YRh4Ga6 in P-6m2, No. 187, gold substituting for rhodium (10-fold site), 1 in 12 | optPBE-vdW (remark: doubtful: it includes the strain energy of another functional's geometry) | substitutional energy: 0.66 eV
Pd3In in Pm-3m, No. 221, cadmium substituting for palladium, 1 in 24 | PET-OMat-S (machine-learned potential) | substitutional energy: -0.36 eV